HSE06 gives a (10-10) slab of caesium hexachloroplumbate(IV) in P-3m1 (18.9 Å thick) a calculated lowest direct band-gap energy E_dir of 2.821 eV. PBEsol+DMFT predicts that niobium substituting for tantalum in Fe4HfTa in F-43m (12.5% Nb substitution) has a long-time d-shell moment in the paramagnet (maximum over sites) of 0.867 μB and a max. d-shell μ_inst of 2.008 μB. SCAN+rVV10 predicts that a neutral selenium vacancy defect (site 1 of 2) in diyttrium triselenide in C2/m (30-site supercell, μ_Y at the Y-rich limit) (remark: doubtful: it includes the strain energy of another functional's geometry) has an E_form of 1.06 eV. HSE06 gives a (100) surface slab of AsBa2MgSb (thickness t ≈ 10 Å (ordered-cell indices), Sr substitution at the outermost Ba sites) a calculated lowest direct band-gap energy E_dir of 1.281 eV. r2SCAN+rVV10 gives a neutral phosphorus vacancy defect in B4N3P in Amm2 (64-atom simulation cell) a net magnetic moment of the simulation cell (spin only) of 1 μB and a largest local magnetic moment (spin contribution) of 0.119 μB. BEEF-vdW predicts that a (10-10) slab of Hf2N4Zr3 in P-3m1 (8.3 Å thick) has a work function Φ of 3.79 eV. LDA predicts that neutral gallium on the antimony site (site 1 of 4) in Al7As4GaSb4 in R3m (relative to the pure elements, supercell of 48 atoms) (remark: doubtful: it includes the strain energy of another functional's geometry) has an E_form of 1.79 eV. MACE-MPA-0 (machine-learned potential) predicts that aluminum substituting for germanium (5-fold site) in Ge2Ni2Zr in P4/nmm (substituted fraction x = 1/16) has a substitution energy E_sub of 0.40 eV. r²SCAN gives Ga substituting for Pt in CrIrPt2 in P4/mmm (1 in 16) a near-Fermi-level density of states (DOS, window half-width ≈ 0.4 eV) of 0.912 states/eV per atom, a spin polarization near the Fermi level of 49.41 %, a net magnetic moment of the simulation cell (spin only) of 20.82 μB and a largest local magnetic moment (spin contribution) of 3.033 μB. DD-r2SCANH gives BaS3Sr2 in P-3m1 a calculated widest gap in the density of states around E_F of 4.042 eV and a calculated energy of the lowest unoccupied state relative to the highest occupied state of 4.042 eV. r²SCAN predicts that Ca2CoCuO4 in Cmmm (remark: doubtful: the cell and its end members may not have kept one structure) has a mixing enthalpy with respect to Cmmm CaCuO2 and Cmmm CaCoO2 of -21.64 meV per atom. SCAN+rVV10 gives gallium substituting for cadmium in Ag2CdS4Si in Pmn2_1 (substituted fraction x = 1/4) (remark: doubtful: it includes the strain energy of another functional's geometry) a substitution energy E_sub of 1.25 eV.